DFT results

[GGA-PBEsol] Hf₀.₅Zr₀.₅O₂:Y (6.25 cat%) in the monoclinic P21/c phase with compensating V_O on 1.56% of sites, in-plane cell vectors of the polar phase's (001) plane scaled by -2% biaxial strain, own orientation of lowest energy, one special quasi-random Hf₁₅Zr₁₅Y₂O₆₃ cell (remark: not checked against measurements): mean static relative permittivity at constant strain = 18.1, out-of-plane static dielectric constant (constant strain, long axis parallel to the film normal, twofold axis perpendicular to it) = 15.8, average high-frequency dielectric constant ε∞ = 5.07, lowest eigenvalue of the clamped static dielectric tensor = 15.5, intermediate principal component of the static permittivity tensor (clamped) = 18.9, maximum principal value of the clamped static dielectric tensor (constant strain) = 19.8
[DFT-LDA] tetragonal P42/nmc Hf₀.₅Zr₀.₅O₂ with Y and Ta substituting 6.25% and 6.25% of the cations, respectively, in-plane cell vectors of the polar phase's (001) plane scaled by 0% biaxial strain, own orientation of lowest energy, one special quasi-random Hf₁₄Zr₁₄Y₂Ta₂O₆₄ cell (remark: the same calculation in r2SCAN+rVV10 missed its lab check; linear only in small fields): mean static relative permittivity at constant strain = 60.2, clamped static out-of-plane κ for a fourfold axis lying in the film plane = 87.5, lowest eigenvalue of the clamped static dielectric tensor = 20.8, intermediate principal component of the static permittivity tensor (clamped) = 71.9, maximum principal value of the clamped static dielectric tensor (constant strain) = 87.9